| crystal | symmetry | system | functional | remark | result |
|---|---|---|---|---|---|
| reaction Mo((CH3)3CN)Cl* → Mo((CH3)3CN)* + Cl* on Mo(110) | - | - | optB88-vdW//rev-vdW-DF2 | the same calculation in rev-vdW-DF2 missed its lab check | activation energy from the adsorbed reactant 0.37 eV |
| HfF₄ + SiH₂Cl₂ → Hf(SiHCl₂)F₃ + HF (silylation, gas phase) | - | - | transition-state theory with Eckart tunneling on PBE0-D3(BJ)//ωB97X-D3(BJ) | not checked against measurements | log10 k at 100 °C (high-pressure limit, k in cm³ molecule⁻¹ s⁻¹) -40.4; log10 k at 200 °C (high-pressure limit, k in cm³ molecule⁻¹ s⁻¹) -34.8; log10 k at 300 °C (high-pressure limit, k in cm³ molecule⁻¹ s⁻¹) -31.1; log10 k at 400 °C (high-pressure limit, k in cm³ molecule⁻¹ s⁻¹) -28.5 |
| SiH₂Cl₂* → SiHCl₂* + H* on Si-terminated C54-TiSi₂(111) with preadsorbed N(CH₃)₂ at 3.7 nm⁻² | - | surface cell area 1.36 nm² | harmonic transition-state theory on optB88-vdW//rev-vdW-DF2 | the same calculation in rev-vdW-DF2 missed its lab check on clean surfaces' barriers; an adsorbed state may be short-lived; it may split as it lands; the layer rearranges into a higher form than its reference, and a lower one may exist | log₁₀ of the forward rate constant kf (s⁻¹) at 200 °C 7.1; log₁₀ of the forward rate constant kf (s⁻¹) at 300 °C 7.9; log₁₀ of the forward rate constant kf (s⁻¹) at 400 °C 8.5 |
| orthorhombic Ti₂Pd₃ | #63 | r2SCAN-optimized geometry, lattice parameters a > b > c | HSE06 + Boltzmann transport with a constant relaxation time | the same calculation in r2SCAN missed its lab check on Hall coefficients for a constant mean free path; the mean Hall coefficient's sign depends on the scattering that is assumed | initial slope dρ_H/dB of the ordinary Hall resistivity for B ∥ a at 295 K (negative if electron-like) 1.74 ×10⁻¹⁰ m³/C; ordinary low-field Hall coefficient RH for B ∥ b at 295 K (negative for electrons) -1.39 ×10⁻¹⁰ m³/C; ordinary weak-field Hall coefficient at 295 K with the field along the c axis (negative for electron-like carriers) -4.27 ×10⁻¹⁰ m³/C; low-field ordinary Hall constant at 295 K, averaged over field directions (positive if hole-like) -1.31 ×10⁻¹⁰ m³/C |
| cubic TaC | #225 | randomly distributed substitutional Al on Ta sites, concentration 24% on the tantalum sublattice, 12.0 per 100 sites overall | GGA-PBEsol | - | root-mean-square displacement of atoms from their ideal lattice positions 0.04 Å; largest principal strain against the perfect crystal at equal volume (in any cell, uncertain by up to 2 points) 0.1 % |
| cubic HfN | #225 | hydrogen trapped by the hafnium vacancy, H adjacent to 1 N | r²SCAN | rough, from a coarse k-mesh | trace of the relaxation volume tensor -1.8 Å³ |
| sinoite (Si₂N₂O) | - | C_N center, most stable geometry for each charge state | HSEsol | not checked against measurements | E(1+/0) - E_VBM 0.14 eV; rate of change with pressure of ET − EV for the (+1/0) level 16 meV/GPa; pressure coefficient of the energy separation from the (+1/0) level up to the CBM 43 meV/GPa |
| ZnO(s) | P63mc | etch reaction ZnO(s) + 2 HCl(g) + 2 NMe3(g) → ZnCl2(NMe3)2(g) + H2O(g) | RPBE//r2SCAN+rVV10 | only r2SCAN+rVV10 has a lab check's verdict | overall reaction energy per atom removed -1.78 eV |
| orthorhombic IrSi(1 0 1) surface | #62 | outer planes as cut: Ir2/Si/Si/Si at depths of 0.0/0.2/0.7/1.7 Å, axes: 5.6 × 3.3 × 6.3 Å | r2SCAN+rVV10//rev-vdW-DF2 | not checked against measurements | γ_surf 2.72 J m⁻² |
| Ni substituting for Si at the coincidence interface of Pnma NiSi(010) with two sheets of graphene | - | most stable site, one antisite atom per 1.13 nm², matched at 4:21 surface cells, rotated by 12.6°, graphene strained by 2.4% and 1% | r2SCAN+rVV10 | an idealized interface, with no sites tried inside the graphene | shortest Ni-Si interatomic distance around the antisite 2.18 Å; shortest Ni-Ni bond length at the antisite atom 2.40 Å; Bader charge of the antisite Ni atom -0.42 e; Voronoi polyhedron volume, Ni antisite 14.9 Å³ |
| orthorhombic RhSi | #62 | boron trapped by the rhodium vacancy, B neighbouring 3 Si and 2 Rh, vacancy creation included, B dissolved from rhombohedral α-B, Rh removed to its elemental phase | r2SCAN+rVV10 on rescaled r2SCAN geometries | not checked against measurements | solution energy E_sol excluding zero-point energy 3.84 eV |
| c-Si | - | Pt_Si center, 1 × 10²⁰ cm⁻³ defects in the +1 charge state, 1 unpaired electron each, excluding scattering by free carriers | r2SCAN + T-matrix and Boltzmann transport | this method missed its lab check on dopants that give free carriers; leaves out scattering by the defect's spin or reorientation; rough, as its electronic state depends on the k-points | average rate of phonon scattering by defects at 1 THz 3.9 ns⁻¹; average rate of phonon scattering by defects at 1.5 THz 77 ns⁻¹; average rate of phonon scattering by defects at 2 THz 610 ns⁻¹; average rate of phonon scattering by defects at 3 THz 290 ns⁻¹; average rate of phonon scattering by defects at 4 THz 140 ns⁻¹; average rate of phonon scattering by defects at 6 THz 130 ns⁻¹ |
| the gas-phase dissociation MoCpH(CO)2⁺ → MoCp(CO)2⁺ + H | - | - | ωB97M-V//ωB97X-D3(BJ) | not checked against measurements; a ground state's spin is unsure | reaction energy for dissociation at 0 K 2.46 eV |
| Ge–Ge bond scission by OH⁻ in water for the germanium model cluster GeH(OH)₂–GeH₃ | - | associative pathway, 3 additional explicit waters, etchant concentration 1 mol/L | LC-ωPBE-D3(BJ)/SMD//B3LYP-D4 | this method missed its lab check | Gibbs free energy of the product complex relative to the separated reactants at 25 °C 1.9 kJ mol⁻¹ |
| added Mo atom in a-Ni₆₀Nb₄₀ | - | optimized from starting points in the largest free-volume pockets, avg. over sites | r²SCAN | this method missed its lab check; a learned potential made the glass; some hops end in hardly any well; single hops understate the barrier to diffusion | activation energy of the lowest-barrier elementary jump 1.60 eV |
| dissociation of adsorbed Ti(CH₃NCH₂) into adsorbed Ti and adsorbed CH₃NCH₂ on the mixed N/Ti-terminated TiN(100) surface | - | - | RPBE//rev-vdW-DF2 | this method puts whole depositions too far uphill | reaction energy E_rxn, non-interacting separate adsorbates 1.60 eV |
| hydroxylated α-Al2O3(0001), with 15.3 bridging OH per nm² | - | C atom (bonded to 3 H and C; one of 2 alike) of intact adsorbed ZnEt2, coverage 0.73 per nm² | r2SCAN ΔSCF on r2SCAN+rVV10 geometries | its lab check passed, but had no case like this | C 1s core-level binding energy (CLBE, from the surface's pre-adsorption vacuum level, aligned to one measured peak) 288.90 eV |
| antipolar orthorhombic (Pbca) ZrO2 with Gd on 6.25% of the cation sites and compensating vacancies on 1.56% of the O sites | - | clamped to the polar phase's (001) plane at 0% biaxial strain, in its own lowest orientation, one quasi-random Zr30Gd2O63 cell | r²SCAN | not checked against measurements | min(apc, bpc, cpc) 5.074 Å; intermediate pseudocubic lattice parameter 5.099 Å; length of the longest pseudocubic cell edge 5.292 Å |
| the gas-phase dissociative ionization e⁻ + InMe(nPr) → InMe⁺ + nPr + 2 e⁻ | - | - | ωB97M-V//ωB97X-D3(BJ) | not checked against measurements | reaction threshold energy from thermochemistry at 0 K 8.34 eV |
| loss of one Br atom from adsorbed SiBrN(CH₃)₂ to the surface, forming SiN(CH₃)₂* and Br*, on Si-terminated TaSi₂(10-12) | - | - | RPBE//rev-vdW-DF2 | - | activation energy from the adsorbed reactant 0.46 eV |
| alpha-quartz SiO2 | P3221 | C on O's site, in its lowest form at each charge | r²SCAN | not checked against measurements | defect relaxation volume for q = 0 11.0 Å³ |
| bare Ru(0001) | - | band of the symmetric Ru-F stretch of F bonded to three Ru (one mode per cell) at the reacting site after the step MoF6 → MoF5* + F*, 1.0 nm² cell | rev-vdW-DF2 | not checked against measurements; the product may have lower forms | out-of-plane IR intensity per cell 0.8 km/mol |
| reaction Ir(Me-amd)(CO)2* + H* → Ir(CO)2* + HMe-amd* on Al/Ir-terminated IrAl(110) | - | HMe-amd: N,N'-dimethylacetamidine, Me-amd: N,N'-dimethylacetamidinate | harmonic transition-state theory on rev-vdW-DF2 | this method missed its lab check on barriers; the saddle is only one stage's, and another may be higher; DFT didn't follow the whole path | log10 of the forward reaction rate per site in s⁻¹ at unit coverages and 200 °C 2.2; log10 of the forward reaction rate per site in s⁻¹ at unit coverages and 300 °C 4.1; log10 of the forward reaction rate per site in s⁻¹ at unit coverages and 400 °C 5.4; log10 of the site-normalized backward rate constant in s⁻¹ at unit coverages, 300 °C 6.5 |
| the gas-phase dissociative ionization e⁻ + tBuCOOH → (CH3)3CCO2 + H⁺ + 2 e⁻ | - | parent molecule: pivalic acid | r2SCAN-D4//ωB97X-D3(BJ) | - | reaction threshold energy from thermochemistry at 0 K 17.82 eV |